DFT results

rhodium zinc antimonide (Rh3Zn2Sb) (space group P-3m1) / PET-OMat-S (machine-learned potential) (remark: without LO-TO splitting) / top zone-centre optical mode: 192 cm-1